Computed values

| compound | symmetry | system | theory | remark | result |
|---|---|---|---|---|---|
| 4H-SiC | - | boron substituting for carbon, 1×10²⁰ neutral defects per cm³ on C k sites of the 4H polytype, 1 unpaired electron each | HSE06 (partly with r2SCAN force constants) + T-matrix and Boltzmann transport | the same calculation in r2SCAN missed its lab check; leaves out scattering by the defect's spin or reorientation; rough, as its electronic state depends on the k-points; the force constants are rough | mean phonon-defect scattering rate from the mass change alone (2 THz) 0.00013 ns⁻¹; mean phonon-defect scattering rate from the mass change alone (3 THz) 0.00065 ns⁻¹; mean phonon-defect scattering rate from the mass change alone (4 THz) 0.0021 ns⁻¹; mean phonon-defect scattering rate from the mass change alone (6 THz) 0.012 ns⁻¹; mean phonon-defect scattering rate from the mass change alone (8 THz) 0.048 ns⁻¹; mean phonon-defect scattering rate from the mass change alone (12 THz) 0.083 ns⁻¹ |
| Ga1 In1 O4 Zn1 | R3m, No. 160 | beryllium substituting for gallium, ordered cell, defect charge -1, defect density 1e20 cm⁻³, scattering by free carriers not included | r2SCAN + T-matrix and Boltzmann transport | this method missed its lab check on dopants that give free carriers; the real, disordered material conducts heat much less well | mean phonon-defect scattering rate from the mass change alone (0.5 THz) 0.0042 ns⁻¹; mean phonon-defect scattering rate from the mass change alone (1 THz) 0.063 ns⁻¹; mean phonon-defect scattering rate from the mass change alone (1.5 THz) 0.31 ns⁻¹; mean phonon-defect scattering rate from the mass change alone (2 THz) 0.85 ns⁻¹; mean phonon-defect scattering rate from the mass change alone (3 THz) 1.5 ns⁻¹; mean phonon-defect scattering rate from the mass change alone (4 THz) 4.1 ns⁻¹ |
| wurtzite AlN | - | gadolinium substituting for aluminum, 1 × 10²⁰ neutral defects per cubic centimeter | PBEsol (partly with r2SCAN force constants) + T-matrix and Boltzmann transport | the same calculation in r2SCAN missed its lab check | mean phonon-defect scattering rate from the mass change alone (2 THz) 5.5 ns⁻¹; mean phonon-defect scattering rate from the mass change alone (3 THz) 82 ns⁻¹; mean phonon-defect scattering rate from the mass change alone (4 THz) 470 ns⁻¹; mean phonon-defect scattering rate from the mass change alone (6 THz) 81 ns⁻¹; mean phonon-defect scattering rate from the mass change alone (8 THz) 65 ns⁻¹; mean phonon-defect scattering rate from the mass change alone (12 THz) 70 ns⁻¹ |
| Mg1 O1 | Fm-3m, No. 225 | hydrogen substituting for oxygen, +1 charge state, 1 × 10²⁰ defects per cm³, excluding phonon scattering by free carriers | r2SCAN + T-matrix and Boltzmann transport | this method missed its lab check on dopants that give free carriers | mean phonon-defect scattering rate from the mass change alone (2 THz) 0.029 ns⁻¹; mean phonon-defect scattering rate from the mass change alone (3 THz) 0.13 ns⁻¹; mean phonon-defect scattering rate from the mass change alone (4 THz) 0.37 ns⁻¹; mean phonon-defect scattering rate from the mass change alone (6 THz) 1.2 ns⁻¹; mean phonon-defect scattering rate from the mass change alone (8 THz) 1.5 ns⁻¹; mean phonon-defect scattering rate from the mass change alone (12 THz) 15 ns⁻¹ |